First-principles data

Crystal  Symmetry  Case  Method  Remark  Result
a-InGaZnO (In:Ga:Zn = 4:2:3)  -  O atom (bonded to 3 In; 2.62 Å from the defect) at an O vacancy holding one H (charge +1; as H on metal; the missing O was bonded to 2 In and 2 Ga; nearest metals Ga at 1.8 Å, Ga at 2.1 Å, In at 2.5 Å, In at 2.5 Å and Zn at 3.2 Å)  DFT (r2SCAN)  such values missed their lab check; a learned potential made the glass  quadrupole coupling C_Q of ¹⁷O 5.67 MHz; field-gradient asymmetry η 0.14
amorphous Si3N4 film surface with NH2 and NH site densities of 4.3 and 4.3 nm⁻², respectively  -  reaction C11H19O2* + H2 → Hthd + H* at a full inhibitor layer of 2,2,6,6-tetramethyl-3,5-heptanedione (enol) (bound by Hthd + NH2* → C11H19O2* + NH3; 1.7 per nm²), 1.16 nm² supercell  r2SCAN+rVV10  this method missed its lab check on layers' densities and losses; its edge-sharing tetrahedra may be unusually reactive; one patch of a glass that a learned potential made; the slab has a lower form  reaction energy (from the separated reactants to the adsorbed products) 0.33 eV; reaction energy (from the separated reactants to the separated products) 1.10 eV; desorption energy of the gaseous product 0.78 eV
bare monoclinic ZrO2(-111)  -  ligand transfer O* + SO2Cl2 → O-SO2Cl* + Cl*, which hands Cl to a top Zr atom (originally bonded to 6 O), 1.33 nm² cell  RPBE//r2SCAN+rVV10  not checked against measurements  activation barrier (from the adsorbed state) 0.56 eV; transition-state energy (relative to the separated reactants) 0.83 eV; reverse barrier 2.27 eV; overall barrier (largest rise from any state to a later one) 0.83 eV
amorphous InGaZnO4 with 6.9 OH groups per square nanometer  -  reaction O-W(NtBu)2(NMe2)* + H2O → O-W(NtBu)2(OH)* + HNMe2 (co-reactant's ligand exchange; following O-H* + W(NtBu)2(NMe2)2 → O-W(NtBu)2(NMe2)* + HNMe2; the grafted W is bonded to one O and one OH of the surface), 1.16 nm² surface cell  HSE06-D3(BJ)//r2SCAN+rVV10  not checked against measurements; one patch of a glass that a learned potential made  adsorption energy before reaction (negative if bound) -0.92 eV; reaction energy (from the separated reactants to the separated products) -0.41 eV; reaction energy (from the separated reactants to the separated products, at the best site found) -0.54 eV; reaction energy (from the separated reactants to the adsorbed products, before desorption) -0.27 eV; desorption energy of the gaseous product -0.14 eV
cubic WAl12  Im-3, No. 204  relaxed using the r2SCAN functional  r2SCAN + SOC  -  mean Fermi velocity 6.10 ×10⁵ m/s
m-phase HfO2 (P21/c) containing aluminum at 3.12% and tantalum at 3.12% of all cations  -  zero external stress, random alloy modelled by one Hf30AlTaO64 SQS  r2SCAN+rVV10  not checked against measurements  energy relative to the polar Pca21 phase -47.7 meV per formula unit
gaseous Ru(C4H6)(CO)2  -  name: (butadiene)dicarbonylruthenium  ωB97X-D3(BJ)  -  zero-point energy 2.891 eV
splitting of adsorbed MoOCl2 into adsorbed MoCl2 and one oxygen adatom on the silicon-terminated (10-11) plane of hexagonal MoSi2  -  -  harmonic transition-state theory on RPBE//rev-vdW-DF2  a bond is so stretched that an adsorbate may be little more than its pieces  log10 of the backward rate constant in s⁻¹ (300 °C, per site at unit coverages) 4.3
a-Ga-Zn-O (cation ratio Ga:Zn = 1:1)  -  O atom (neighbours Ga at 1.86 Å (which has 3 O), Ga at 1.89 Å (4 O), Zn at 2.02 Å (4 O); 3.23 Å from the defect) at an O vacancy holding one H (charge 0; as H on metal; the missing O was bonded to 2 Ga and 1 Zn; nearest metals Zn at 1.8 Å, Ga at 1.9 Å, Ga at 2.1 Å, Zn at 3.4 Å and Ga at 3.5 Å)  HSE06 on r2SCAN geometries  a learned potential made the glass; this form is never the stable one in HSE06  net s spin on the atom (in its PAW sphere) 0.006 electrons; net p spin on the atom (in its PAW sphere) 0.043 electrons
Si2Cl6 on the 2×1 Si(100) surface, each dimer half NH2- and half H-terminated, with the NH2 ends all on one side of the row  -  intact molecule, surface coverage 0.85 nm^-2  r2SCAN+rVV10  -  net Bader charge on the adsorbate -0.07 e; vacuum level shift on adsorption 1.34 eV
CH3C(CH)CH_ads → CH3C(C)CH_ads + H_ads on silicon-terminated Mo3Si(110)  -  -  r2SCAN+rVV10//rev-vdW-DF2  the same calculation in rev-vdW-DF2 missed its lab check  activation barrier from the adsorbed reactant 0.81 eV
dissociative electron capture by gaseous CHFCl to give CHCl + F⁻  -  -  PBE0-D3(BJ)//ωB97X-D3(BJ)  not checked against measurements; a ground state's spin is unsure  thermochemical threshold energy at 0 K 1.83 eV
Al2O3  R-3c  slip by 1/3[20-2-1] on (01-12), between atomic planes 1.35 Å apart  DFT (r2SCAN)  -  slip vector length 6.998 Å
CH3O* ⟶ CH3* + O* at the Al-terminated (110) facet of γ-phase TiAl  -  -  RPBE//rev-vdW-DF2  may include the slab's own magnetism; the program warned about an electronic state  activation barrier from the adsorbed reactant 1.28 eV
tetragonal YRu2P2  I4/mmm, No. 139  relaxed using the r2SCAN functional  DFT (r2SCAN)  -  product ρλ of resistivity and mean free path (constant mean free path, along a) 20.0 ×10⁻¹⁶ Ω m²; product ρλ of resistivity and mean free path (constant mean free path, along c) 11.4 ×10⁻¹⁶ Ω m²; product ρλ of resistivity and mean free path (constant mean free path, from the conductivity's mean over directions) 16.0 ×10⁻¹⁶ Ω m²
Mo-site Cr in free-standing MoSi2N4 single layer  -  -  rev-vdW-DF2  not checked against measurements  formation energy when neutral (from bcc Cr and bcc Mo) 0.78 eV
CH3-functionalized a-SiO2 with 4.1 Si-CH3 sites per nm²  -  Xe atom (no bond to the surface) of reacted XeF2 (split into Xe (with no bond to the surface), CH3F (with CH3 from the slab, with no bond to the surface) and F (on Si)), coverage = 0.69/nm2  r2SCAN ΔSCF on r2SCAN+rVV10 geometries  not checked against measurements; one small patch, and a learned potential made the glass; other products may be lower  core-level Xe 3d5/2 binding-energy shift (relative to Xe bonded to 2 F in gaseous XeF2) -4.45 eV; initial-state part of the Xe 3d5/2 shift (relative to Xe bonded to 2 F in gaseous XeF2) -3.66 eV; final-state (screening) part of the Xe 3d5/2 shift (relative to Xe bonded to 2 F in gaseous XeF2) -0.79 eV
Al(NO2)(H2O)5²⁺ (aq)  -  octahedral, singlet, ligand bound by 1 O; ligand, in any protonation state: nitrite  ωB97M-V/SMD//B3LYP-D4 with no outer waters  -  HOMO energy -10.114 eV; LUMO energy (may be a diffuse state) 0.330 eV; continuum solvation energy -1014.7 kJ/mol; dipole moment (about the center of mass) 15.79 D
otherwise H-terminated 4H-SiC(0001) with bilayer steps  -  reaction AlCl3(g) → AlCl2* + Cl* (dissociative adsorption) at two neighbouring atoms of a step's edge (bare C and bare C), 2.62 nm² surface cell  transition-state theory on r2SCAN+rVV10  this method missed its lab check on barriers; a higher saddle may lie on the way; a spin crossing wasn't calculated; the saddle covers only a later part of the step  log10 of the rate of crossing the barrier in s⁻¹ (from the gas at 1 Torr, per free site, 1600 °C) 4.1; log10 of the rate constant of crossing the barrier in s⁻¹ (from the start of the path, 1100 °C) 11.6; log10 of the rate constant of crossing the barrier in s⁻¹ (from the start of the path, 1350 °C) 11.7; log10 of the rate constant of crossing the barrier in s⁻¹ (from the start of the path, 1600 °C) 11.8
surface reaction SiOC(CH3)(CHC(CH3)(O))(ads) → acac(ads) + Si(ads) on Mo(321)  -  acac: acetylacetonate  harmonic transition-state theory on RPBE//rev-vdW-DF2  -  log10 of the forward rate constant in s⁻¹ (200 °C) 12.8; log10 of the forward rate constant in s⁻¹ (300 °C) 12.7; log10 of the forward rate constant in s⁻¹ (400 °C) 12.7; log10 of the backward rate constant in s⁻¹ (300 °C, per site at unit coverages) 7.6
gaseous Cr(acac)2⁻  -  quartet, anion of: bis(acetylacetonato)chromium  r2SCAN-D4//ωB97X-D3(BJ)  -  electronic energy of the sextet relative to the quartet 0.32 eV
pristine W(110)  -  reaction Mo(NMe2)4 → C8H23MoN4* + H* (by C-H scission; Mo(NMe2)4 = tetrakis(dimethylamido)molybdenum), 1.13 nm² supercell  rev-vdW-DF2//r2SCAN+rVV10  not checked against measurements; other bonds change too  reaction energy (from the separated reactants to the adsorbed products) -5.38 eV
the aqueous cleavage of the Si-N bond of Si(NHSiH3)2(OH)-NHSiH3 (a cluster model of silicon nitride) by HCl  -  3 further explicit waters, etchant at 1 mol/L, its parts already together, associative path  r2SCAN-D4/SMD//B3LYP-D4  this method missed its lab check  Gibbs energy of the reactant complex relative to the separated reactants (25 °C) 5.4 kJ/mol; Gibbs energy of the first transition state relative to the separated reactants (Si-Cl forms, 25 °C) 47.7 kJ/mol; Gibbs energy of the intermediate relative to the separated reactants (adduct, 25 °C) 42.7 kJ/mol; Gibbs energy of the second transition state relative to the separated reactants (Si-N breaks, 25 °C) 52.2 kJ/mol; Gibbs energy of the product complex relative to the separated reactants (25 °C) 18.1 kJ/mol
the gas-phase dissociation HfH2Cl → HfH2 + Cl  -  -  r2SCAN-D4//ωB97X-D3(BJ)  not checked against measurements  bond dissociation energy at 0 K 5.55 eV
the gas-phase dissociative ionization e⁻ + MoO(OMe)2 → MoO(OMe) + OCH3⁺ (rearranged) + 2 e⁻  -  -  B2GP-PLYP-D3(BJ)//ωB97X-D3(BJ)  not checked against measurements; a ground state's spin is unsure  thermochemical threshold energy at 0 K 11.20 eV
oxidation by aqueous peracetic acid (PAA) of the Ge–Ge bond in germanium modeled as a GeH2(OH)–GeH3 cluster  -  stepwise oxidative pathway, 1 M etchant, 3 added explicit waters  LC-ωPBE-D3(BJ)/SMD//B3LYP-D4  this method missed its lab check  Gibbs energy of the reactant complex relative to the separated reactants (25 °C) 20.5 kJ/mol; Gibbs energy of the first transition state relative to the separated reactants (Ge-O forms and 4 H transfers, 25 °C) 76.9 kJ/mol; Gibbs energy of the intermediate relative to the separated reactants (adduct, 25 °C) 21.2 kJ/mol; Gibbs energy of the second transition state relative to the separated reactants (Ge-O forms, Ge-Ge breaks, O-O breaks and 4 H transfers, 25 °C) 135.2 kJ/mol; Gibbs energy of the product complex relative to the separated reactants (25 °C) -360.8 kJ/mol
Si2N2O  Cmc21  Al on Si's site, charge 0, spin 1/2, about C1 symmetry, nucleus: Al with 1 O at 1.69 Å and 3 N at 1.80 to 1.93 Å, part of the defect, 1.93 Å from the atom with the most spin  DD-PBE0 on HSE06 geometries  -  quadrupole coupling eQVzz/h of ²⁷Al 13.6 MHz; net spin on the atom (in its Voronoi cell) -0.004 electrons
plasma-free ALD of iridium on (111)-oriented iridium from successive doses of [(η⁵-C5H4Et)Ir(CO)2], O2 and NH3  -  doses: 10 Pa for 2 s then 100 Pa for 10 s then 100 Pa for 10 s, with 5 s purges  a mean-field microkinetic model on optB88-vdW//rev-vdW-DF2 (worse than guessing on published processes)  this model missed its lab check; the precursor already loosens a ligand as it lands; the model has no sink for the precursor's carbon, so any that stays limits growth; no growth of Ir, with solid C favoured; that may be false, as this functional puts deposition too far uphill  net Ir growth per cycle (100 °C) 0.089 atoms/nm²
a parallel bilayer of ZrSe2 on GaSe in AbbA CaB stacking  -  sites lettered from the bottom, anions in capitals, strained to a common lattice  rev-vdW-DF2  not checked against measurements; sensitive to the choice of valence shells  energy relative to AbbA BcA stacking 16.08 meV per unit cell; interlayer spacing between the facing atomic planes 3.178 Å
Si(Hf) substitutional point defect at the 180° domain wall with (100) wall plane in FE orthorhombic Pca2_1 HfO2  -  unflipped tetragonal distortion, zero polar-layer shift across the wall, q = 0, defect at x = 0.5, y = 0, z = 0.5 of the nonpolar parent cell, areal density 1/(51 Å²) on the wall  r2SCAN on r2SCAN+rVV10 geometries  not checked against measurements  size of its energy difference between the two domains 0.000 eV
dissociation of adsorbed TiCl3 into adsorbed TiCl2 and Cl on the Si-terminated (111) surface of C54-phase TiSi2 with 13.2 preadsorbed Si atoms per nm²  -  surface cell area 1.36 nm²  rev-vdW-DF2  the search may have missed a lower arrangement of the layer  Ti-Cl distance in the transition state (breaking bond) 2.85 Å; magnitude of the transition state's imaginary frequency (rigid slab) 35 cm-1; net Bader charge on the adsorbate in the transition state -0.23 e; zero-point correction to the forward barrier -0.01 eV
the reaction SiCl2CH2CHCH2* → SiClCH2CHCH2* + Cl* on Si-terminated PtSi(011) (axes b < a < c)  -  -  RPBE//rev-vdW-DF2  -  activation barrier from the adsorbed reactant 0.05 eV